Simulation summary

- beta-MnO2 (P42/mnm): GGA-PBEsol bulk modulus 243 GPa; vs measured: bulk modulus 260 GPa (pyrolusite, isothermal)
- hexagonal As2 Ba3 P1 (P-62m, No. 189): r2SCAN+rVV10 bulk modulus 39 GPa
- rhombohedral Cu3 Mn1 Pt4 (R-3m, No. 166): r²SCAN bulk modulus 207 GPa
- trigonal Ba1 Cd2 P2 (P-3m1, No. 164): r2SCAN+rVV10 bulk modulus 59 GPa
- tetragonal In1 Ru3 V2 (P4/mmm, No. 123): r²SCAN bulk modulus 210 GPa
- cubic Cu3 Ta1 (Fm-3m, No. 225): r²SCAN bulk modulus 194 GPa
- rhombohedral B6 Hf1 O18 Sr7 (R-3, No. 148), non-spin-polarized: r²SCAN bulk modulus 43 GPa
- tetragonal Fe5 Pt4 (I4/mmm, No. 139): r²SCAN bulk modulus 208 GPa
- cubic W7 Zr1 (Im-3m, No. 229): r²SCAN bulk modulus 281 GPa
- tetragonal ordered ZnTe0.25Se0.75 (I-42m, No. 121): r²SCAN bulk modulus 61 GPa
- Hf2AlC MAX phase (P63/mmc): r²SCAN bulk modulus 145 GPa
- tetragonal B1 Ca3 N3 (P4/mmm, No. 123): r2SCAN+rVV10 bulk modulus 90 GPa
- orthorhombic Ir1 S1 Sb1 (Pca21, No. 29): r2SCAN+rVV10 bulk modulus 160 GPa
- Mg2Si2SbP3 (C2): r²SCAN bulk modulus 69 GPa
- RbIn4 (I4/mmm): r²SCAN bulk modulus 31 GPa
- Sc4AgAl3 (Pmmm): r²SCAN bulk modulus 83 GPa
- ZrNi4Sn (F-43m): r²SCAN bulk modulus 180 GPa
- trigonal Hf1 Rh3 Zr2 (P-3m1, No. 164): GGA-PBEsol bulk modulus 183 GPa
- hexagonal C1 Se1 Y2 (P63/mmc, No. 194): r²SCAN bulk modulus 104 GPa
- YNiAl2 (Cmcm): r²SCAN bulk modulus 97 GPa
- Ru4Ir5 (R-3m): r²SCAN bulk modulus 362 GPa
- tetragonal Pt5 Sb1 Si1 (P4/mmm, No. 123): r²SCAN bulk modulus 211 GPa
- orthorhombic C2 Cu1 K2 O6 (Fdd2, No. 43): r2SCAN+rVV10 bulk modulus 42 GPa
- cubic Ge1 P1 V6 (Pm-3, No. 200): r²SCAN bulk modulus 210 GPa